Computed values

At the DFT-r2SCAN level, Ga2O3 (space group C2/m) (β-gallia-type structure, axes b < c < a, β = 104°, in compression along [010], other stresses relaxed) shows an interatomic distance of the most elongated Ga-O neighbor pair at 10% strain in compression of 2.132 angstrom.